Calculated properties

ωB97M(2)//PBE0-D3(BJ) predicts that the gas-phase reaction Al(C2H5)2(CH3O) → AlH(C2H5)2 + HCHO (remark: the same calculation in ωB97M-V missed its lab check on main-group barriers; the saddle lies below the separated products) has an activation enthalpy ΔH‡ at 298 K, one step of 185.6 kJ/mol.
CCSD(T)//PBE0-D3(BJ) gives the gas-phase reaction TiCp(OMe)3 + H2 → TiCpH(OMe)2 + MeOH (remark: not checked against measurements) a ΔH^‡ at 298 K for one step, referenced to isolated reactants of 146.9 kJ/mol.
CCSD(T)//ωB97X-D3(BJ) predicts that the vapor-phase ligand metathesis of SiH₃N(CH₃)₂ with AlCl₃ giving SiH₂ClN(CH₃)₂ and AlHCl₂ (remark: not checked against measurements; the saddle lies below the separated products) has an enthalpic barrier at 298 K from infinitely separated reactants along the singlet reaction path of 25.9 kJ/mol.
ωB97M-V//ωB97X-D3(BJ) predicts that the homogeneous gas-phase protolytic reaction between Al(C₂H₅)₃ and CH₃OH producing Al(C₂H₅)₂(CH₃O) and C₂H₆ (remark: this method missed its lab check on activation energies) has an enthalpic barrier at 298 K from infinitely separated reactants along the singlet reaction path of -24.0 kJ/mol.
PW6B95-D3(BJ)//ωB97X-D3(BJ) gives the gas-phase ligand exchange NbF5 + SiH2Cl2 → NbClF4 + SiH2ClF (remark: not checked against measurements) an enthalpic barrier at 298 K from infinitely separated reactants along the singlet reaction path of 37.7 kJ/mol.
ωB97M(2)//PBE0-D3(BJ) predicts that the gas-phase reaction RhCp(CO)2 + H2 → RhH(CO)2 + CpH (remark: not checked against measurements; the saddle lies below the separated products; oxidative addition wasn't searched) has a ΔH^‡ at 298 K for one step, referenced to isolated reactants of 165.6 kJ/mol.
ωB97M-V//PBE0-D3(BJ) gives the gas-phase reaction NbF5 + SiH4 → NbHF4 + SiH3F (remark: not checked against measurements) a ΔH^‡ at 298 K for one step, referenced to isolated reactants of 73.7 kJ/mol, a GTS − ΣG(separated reactants) at 298 K and 1 bar, one step of 114 kJ/mol, a GTS − ΣG(separated reactants) at 500 K and 1 bar, one step of 142 kJ/mol and a GTS − ΣG(separated reactants) at 700 K and 1 bar, one step of 170 kJ/mol.
ωB97M(2)//PBE0-D3(BJ) predicts that the gas-phase reaction SiI3OCH3 → SiHI3 + HCHO (remark: the same calculation in ωB97M-V missed its lab check on main-group barriers) has an activation enthalpy ΔH‡ at 298 K, one step of 327.1 kJ/mol.
r2SCAN-D4//ωB97X-D3(BJ) predicts that the gas-phase abstraction Pt(MeCp)(CH3)3 + CH3 → Pt(cyclo[C(CH2)CHCHCHCH])(CH3)3 + CH4 (remark: the same calculation in ωB97M-V missed its lab check on activation energies) has a ΔH‡(298 K) relative to separated reactants on the doublet surface of 23.9 kJ/mol.
ωB97M-V//PBE0-D3(BJ) gives the gas-phase reaction BH2(nPr) → BH + C3H8 (remark: not checked against measurements) a ΔH‡_298K for a single step of 392.1 kJ/mol, a Gibbs free energy of activation at 298 K and 1 bar (one step) of 391 kJ/mol, a Gibbs free energy of activation at 500 K and 1 bar (one step) of 392 kJ/mol and a Gibbs free energy of activation at 700 K and 1 bar (one step) of 392 kJ/mol.
ωB97M-V//ωB97X-D3(BJ) predicts that the gas-phase silylation Ru(Me-amd)2(CO)2 + Si2H6 → Ru(Me-amd)(SiH3)(CO)2 + SiH3N(C(CH3)(NCH3))(CH3) (Me-amd: N,N'-dimethylacetamidinate) (remark: not checked against measurements) has an enthalpic barrier at 298 K from infinitely separated reactants along the singlet reaction path of 97.9 kJ/mol.
ωB97M(2)//PBE0-D3(BJ) predicts that the gas-phase reaction Hf(iPr)Cl3 → HfHCl3 + propene (remark: not checked against measurements) has a ΔH‡_298K for a single step of 127.6 kJ/mol.
r2SCAN-D4//ωB97X-D3(BJ) predicts that the gas-phase oxidative addition Ir(C2H4)(acac) + NH3 → IrH(C2H4)(acac)(NH2) (acac: acetylacetonate) (remark: the same calculation in ωB97M-V missed its lab check on activation energies) has an enthalpic barrier at 298 K from infinitely separated reactants along the singlet reaction path of -78.3 kJ/mol.
PW6B95-D3(BJ)//ωB97X-D3(BJ) gives the gas-phase abstraction ZrCl4 + CH3 → ZrCl3 + CH3Cl (remark: the same calculation in ωB97M-V missed its lab check on activation energies; the saddle lies below the separated products) a ΔH‡(298 K) relative to separated reactants on the doublet surface of 80.1 kJ/mol.
ωB97M-V//PBE0-D3(BJ) in PySCF predicts that the gas-phase reaction Hf(iPr)(OMe)3 → HfH(OMe)3 + propene (remark: not checked against measurements) has a ΔH‡_298K for a single step of 145.5 kJ/mol.
ωB97M-V//ωB97X-D3(BJ) (ωB97X-V for some structures) predicts that the gas-phase reaction Ru(C6H6) + C6H5OH → RuH(OC6H5)(C6H6) (second reactant: a molecular model of a phenolic hydroxyl; surface modeled: an oxidised carbon mask, or a resist) (remark: not checked against measurements; another of the model's groups binds in the highest saddle, which may lie too low) has an enthalpic barrier at 298 K from infinitely separated reactants along the singlet reaction path of -43.3 kJ/mol.
PBE0-D3(BJ) gives the gas-phase reaction BCl2(NHMe) → BHCl2 + HN=CH2 (remark: not checked against measurements) a ΔH‡_298K for a single step of 271.0 kJ/mol and a one-step activation entropy at 298 K and 1 bar of -8 J/(mol K).
ωB97M(2)//ωB97M-V gives the gas-phase reaction Al(acac)3 + H2O → Al(OH)(acac)2 + Hacac (acac: acetylacetonato) (remark: not checked against measurements; the barrier from the reactants' complex may be much higher) a ΔH^‡ at 298 K for one step, referenced to isolated reactants of 87.8 kJ/mol.
PW6B95-D3(BJ)//ωB97X-D3(BJ) gives the homogeneous gas-phase silylation step SiH₂I₂ + SiH₄ → SiH₃SiHI₂ + H₂ (remark: not checked against measurements) an enthalpic barrier at 298 K from infinitely separated reactants along the singlet reaction path of 253.2 kJ/mol.
CCSD(T)//PBE0-D3(BJ) predicts that the gas-phase reaction AlMe3 + HF → AlMe2F + CH4 (remark: not checked against measurements; the reactants first form a complex; the barrier from the reactants' complex may be much higher) has a ΔH^‡ at 298 K for one step, referenced to isolated reactants of -22.0 kJ/mol.
RPBE//PBE0-D3(BJ) gives the gas-phase reaction Al(CH3)2Cp → Al(cyclo[CCHCHCHCH])(CH3) + CH4 (remark: the same calculation in ωB97M-V missed its lab check on main-group barriers) an activation enthalpy ΔH‡ at 298 K, one step of 249.2 kJ/mol.
r2SCAN-D4//ωB97X-D3(BJ) predicts that the gas-phase reaction CoCp(CO)2 + Si(CH3)(OSiH3)3 → Co(CH3)(CO)2 + Si(OSiH3)3(cyclo[CHCHCHCHCH]) (second reactant: a molecular model of a methyl; surface modeled: a low-k organosilicate) (remark: not checked against measurements) has a ΔH‡ (298 K, triplet path, vs. separated reactants) of 271.5 kJ/mol.
ωB97M-V//ωB97X-D3(BJ) gives the gas-phase ligand exchange Si(CH3)3(N(CH3)2) + BH3 → SiH(CH3)3 + BH2N(CH3)2 (remark: not checked against measurements) an enthalpic barrier at 298 K from infinitely separated reactants along the singlet reaction path of -34.2 kJ/mol.
r2SCAN-D4//PBE0-D3(BJ) predicts that the gas-phase reaction MoOF3 + SiH4 → Mo(O)HF2 + SiH3F (remark: not checked against measurements) has a ΔH^‡ at 298 K for one step, referenced to isolated reactants of 13.0 kJ/mol.